DFT results

Zn(0001) on a Li2SiO3(100) substrate by r²SCAN+rVV10 with HSE06 band edges -> electron barrier 3.00 eV
ZrO2 with a crystalline Zr3ScN4 metal gate, interfacial oxygen 2 nm⁻² by r²SCAN with HSE06 band edges (remark: a learned potential made the glass; doubtful) -> hole barrier 4.063 eV
amorphous Al0.7Ti0.3O1N0.43 on GaN by r²SCAN with hybrid band edges (remark: a learned potential made the glass) -> hole barrier 0.13 eV
Pm(0001)/Nb(110) by r²SCAN+rVV10 -> work of separation 2.83 J/m², shortest distance across 2.92 Å, contact potential -1.36 eV
LaTe(100) contact to AlGaAs2(001) [zincblende (100)] by r²SCAN+rVV10 with HSE06 band edges (remark: this method failed a lab check: a barrier's change between two metals on one substrate) -> electron barrier 0.85 eV, hole barrier 0.90 eV
InP(110)/Al5C3N(0001) by r²SCAN+rVV10 with HSE06 band edges -> valence offset (film less substrate) -0.14 eV, conduction offset (film less substrate) -1.06 eV
BaAg5(0001) contact to hexagonal CdS(11-20) by r²SCAN+rVV10 with HSE06 band edges (remark: this method failed a lab check: a barrier's change between two metals on one substrate) -> electron barrier 0.35 eV, hole barrier 1.84 eV
Te3SeO8(001)/YOF(0001) by r²SCAN+rVV10 with HSE06 band edges -> valence offset (film less substrate) 0.41 eV, conduction offset (film less substrate) -2.33 eV
CaSn3/diamond(110) by r²SCAN with HSE06 band edges (remark: this method failed its lab check) -> electron barrier 4.01 eV, hole barrier 1.29 eV
vertical HgI2/In2Se3-tet heterostructure of monolayers by r²SCAN+rVV10 -> binding energy 9.15 meV/Å², spacing 3.612 Å, interface dipole 0.018 eV
amorphous SiO2/largely crystalline HfO2 with a layer of In-Ho oxide containing 75% In and 25% Ho by r²SCAN with HSE06's opening (remark: a learned potential made the glass; 4f levels left out) -> computed slab gap 4.119 eV
LaNi2(111) contact to WSe2(0001) by r²SCAN+rVV10 with HSE06 band edges (remark: this method failed a lab check: a barrier's change between two metals on one substrate) -> electron barrier 0.53 eV, hole barrier 0.88 eV
ZrIr3/InAlAs2(001) by DFT-r2SCAN -> interface energy 0.78 J/m²
TaV2/BAs(001) by DFT-r2SCAN -> interface energy 0.80 J/m²
IrO2 on c-BN(110) by r²SCAN with HSE06 band edges (remark: this method failed its lab check) -> electron barrier 4.50 eV, hole barrier 1.28 eV
CaSi/3C-SiC(001) by r²SCAN with HSE06 band edges (remark: this method failed its lab check) -> electron barrier 0.20 eV, hole barrier 2.02 eV
Ti5Si3(0001)/Si0.5Ge0.5(111) interface with interstitial H, 1.88×10¹⁴ atoms/cm² by DFT-HSE06 (remark: the contact is strongly strained; an idealized interface; the same calculation in r2SCAN failed its lab check) -> energy relative to the main interface site (as an interstitial, in the interior of Si0.5Ge0.5) 1.63 eV, energy relative to the main interface site (as an interstitial, in the interface) -0.05 eV, energy relative to the main interface site (as an interstitial, in the interior of Ti5Si3) -0.72 eV
Al0.7Zr0.3O1.65/GaN stack by dielectric-dependent PBE0 (remark: a learned potential made the glass) -> computed insulator gap 6.868 eV
HfSi2/GaP(001) by DFT-r2SCAN -> interface energy -0.02 J/m²
Mg on BP(001) by DFT-r2SCAN -> interface energy 0.48 J/m²
I41/amd YSi2(001) on P63/mmc CuScO2(11-20) by r²SCAN+rVV10 (remark: this method failed a lab check: work of separation) -> work of separation 1.03 J/m²
monolayer PdSe2 on Ir(111) by r²SCAN+rVV10 (remark: the sheet didn't stay whole) -> unrelaxed work of separation 3.033 J/m², spacing 2.171 Å, work function of the contact 5.625 eV, change of vacuum level on adding the sheet -0.430 eV
Ta5N6(0001) contact to CaPtF6(01-12) by r²SCAN+rVV10 with HSE06 band edges (remark: this method failed a lab check: a barrier's change between two metals on one substrate) -> electron barrier 1.00 eV, hole barrier 3.64 eV
rhombohedral MoS2(0001)/InSe(0001) (P63/mmc) by r²SCAN+rVV10 with HSE06 band edges -> valence offset (film less substrate) 0.19 eV, conduction offset (film less substrate) 0.48 eV